[MS2] GeAl2O4 (space group Ama2), neutral O interstitial, 42-atom cell, from the pure elements (remark: doubtful: it includes the strain energy of another functional's geometry): defect formation energy = -0.99 eV
[PBEsol+D3(BJ)] tetragonal AlIn2AsSb2 (space group I-4m2), (100) slab, 4.4 Å thick film (remark: doubtful: it includes the strain energy of another functional's geometry): surface energy = 0.69 J/m2
[PET-OMat-S (machine-learned potential)] tetragonal CdSn2S3 (space group I4/mmm): volume = 24.0 Å³/atom
[PBEsol] PtFeSc2, (110) thin film, thickness t ≈ 11 Å: work function = 4.00 eV
[PBEsol] Co2Pt3 (space group I4/mmm), (110) surface, 3.8 Å film: work function = 5.44 eV
[GAM] rhombohedral ZnRh2Ba2 (space group R-3m) (remark: doubtful: it includes the strain energy of another functional's geometry): energy of formation = -0.03 eV/atom
[optPBE-vdW] monoclinic GaLaSe2 (space group C2), neutral Se on the Ga site (Se_Ga), 32-atom host supercell, chemical potentials taken from the elemental phases (remark: doubtful: it includes the strain energy of another functional's geometry): defect formation energy = 1.64 eV
[HSE06] monoclinic SnAuAs (space group C2), (100) slab, 16.7 Å thick film: work function = 5.01 eV
[LDA] cubic PbZn3Se4 (space group Pm-3m): energy of formation = -0.33 eV/atom
[HSE06] monoclinic Au3Pd2La2 (space group C2/m), (001) slab, 13.4 Å thick film: calculated band gap = 0.00 eV
[N12] orthorhombic NiSi (space group Pmmn), Ga substituting for Ni (Ga_Ni), 1-in-16 replacement: substitution energy = 2.74 eV
[r2SCAN] ordered W0.2Mo0.8S0.8Se1.2, two-dimensional structure (remark: doubtful): ionization energy = 5.87 eV
[r²SCAN+rVV10] orthorhombic ordered CdS0.25Te0.75 (space group Pmm2), Cl substituting for Te (Cl_Te) (site 2 of 2), 1-in-12 replacement: substitution energy = 0.21 eV
[r²SCAN+D3(BJ)-ATM] rutile VO2 (space group P42/mnm), (110) surface, 9.6 Å film: net moment = 0.33 μB/atom
[LDA] rhombohedral Cu2Pt3 (space group R-3m): density of states within about 0.2 eV of the Fermi level = 0.835 states/eV per atom
[r²SCAN+SOC] tetragonal Sn2Rh2Ce (space group P4/nmm), (100) slab, 4.4 Å thick film: density of states within about 0.2 eV of the Fermi level = 0.808 states/eV per atom, largest spin moment on one atom = 0.518 μB, largest orbital moment on one atom, in size = 0.179 μB